DFT results

r2SCAN+rVV10 on rescaled rev-vdW-DF2 geometries run on H at one Ti site 2.2 Å deep in the TiN(100) slab, H in a side position in the vacancy, including vacancy formation (remark: the same calculation in rev-vdW-DF2 missed its lab check on pure metals; reference state: run without spin, though it may be magnetic) finished: segregation energy (from the like site 4.2 Å deep, negative if this site is favored) = -0.57 eV
BEEF-vdW on rescaled rev-vdW-DF2 geometries run on Pt in place of one Al atom in the top plane of the Al-terminated NiAl(100) surface (remark: the same calculation in rev-vdW-DF2 missed its lab check on pure metals) finished: segregation energy (from the like site 5.7 Å deep, negative if this site is favored) = -1.62 eV
r2SCAN run on tantalum (Ta) in Im-3m, Se substituting for Ta at the (112) coherent twin boundary, laterally displaced from the ideal structure (remark: not checked against measurements; the reference site may not be converged) finished: segregation energy (on the site nearest the fault plane, negative if bound) = -0.224 eV, segregation energy (on the lowest site near the fault, negative if bound) = -0.358 eV
r2SCAN (VASP) run on carbon (C) in Fd-3m, lithium interstitial at an intrinsic-type stacking fault with (111) fault plane, charge state +1 (remark: not checked against measurements) finished: segregation energy (on the lowest site in the fault, negative if bound) = -1.038 eV